beta-Ga$_2$O$_3$ (C2/m), technetium substitutional on gallium, charge +3, spin 1/2, on the Ga site with 4 O at a mean 1.84 Å, about Cs symmetry, nucleus: Tc with 4 O at 1.73 to 1.76 Å, part of the defect and with the most spin; r2SCAN on HSE06 geometries (remark: not checked against measurements); e²qQ/h of ⁹⁹Tc -18.4 MHz